First-principles data

Q: What does HSE06 give for a Si dangling bond (backed by two Si and one Ge, a model of the Pb1 centre) near the interface of SiO2 on Si0.5Ge0.5(001) strained to Si (1.0 Å into the Si0.5Ge0.5 from interface 1, total charge +1, reaction: Si-H + H on an anion → bare Si + H2) (remark: one path at one site in one model; this method missed its lab check)?
A: The transition state energy (ETS) with respect to the isolated neutral DB, gaseous H₂ and a hole at the Si₀.₅Ge₀.₅ valence band edge is 0.67 eV.